First-principles data

formula & space group & theory & average Bader volume per La atom [Å3] & average Bader volume per Pd atom [Å3] & average Bader volume per Ag atom [Å3] \\
\hline
LaPd₂Ag & R3̄m, no. 166 & r²SCAN & 21.8 & 21.7 & 20.4 \\